Calculated properties

formula & symmetry & method & remark & highest phonon wavenumber at q = 0 (without LO–TO splitting) [cm^-1] \\
\hline
InAl3As2Sb2 & R3m & PBEsol & without LO-TO splitting & 355 \\